Formula & Space group & System & Theory & Calculated energy band gap [eV] \\
\hline
PdMoTi2 (110) & Fm-3m, #225 & 8.8 Å film & EV93 & 0.00 \\